elemental silicon in Fd3̄m, W_i at the core of the undissociated 60° dislocation, Burgers vector 1/2⟨110⟩, line along ⟨110⟩, glide plane (111), core structure: glide set, with a 5/7 ring and its core atoms paired along the line, one defect per 15.4 Å of line; HSE06 on r²SCAN geometries (remark: the same calculation in r2SCAN missed its lab check); binding energy to the dislocation in charge state 0 (positive = attractive): 0.65 eV; binding energy to the dislocation in charge state +1 (positive = attractive): 0.61 eV
indium(III) phosphide in F4̄3m, substitutional Mn on the In site at the In-core 90° Shockley partial, Burgers vector 1/6⟨112⟩, line along ⟨110⟩, glide plane (111), core structure: glide set, with the double-period reconstruction, one defect per 16.7 Å of line; HSE06 on r²SCAN geometries (remark: the same calculation in r2SCAN missed its lab check in Si; includes the potential of a charged line, which depends on the cell); defect–dislocation binding energy at EF = EV + 0.82 eV, positive for attraction: 0.60 eV; defect–dislocation binding energy at EF = EV + 1.35 eV, positive for attraction: -0.30 eV
carborundum in P6₃mc, Si-site Ge at an a-type TED, 4H stacking, [0001] line with b = 1/3⟨11-20⟩, glide on (11̄00), lowest-energy reconstruction found for the core, single defect per 10.1 Å length of dislocation; HSE06 on r²SCAN geometries (remark: the same calculation in r2SCAN missed its lab check in Si; may not be converged with the cell's size; a better reconstructed core would probably bind less); binding energy to the dislocation in charge state 0 (positive = attractive): 0.60 eV
gallium(III) arsenide in F4̄3m, Ni_Ga at the Ga core of the vacancy-type Frank partial dislocation, (111) stacking fault bounded by a 1/3⟨111⟩ partial running along ⟨110⟩, minimum-energy core found, linear defect density 1 per 16.0 Å; DFT-r2SCAN (remark: this method missed its lab check in Si); defect–dislocation binding energy at EF = EV + 0.09 eV, positive for attraction: 0.81 eV; defect–dislocation binding energy at EF = EV + 0.85 eV, positive for attraction: 0.94 eV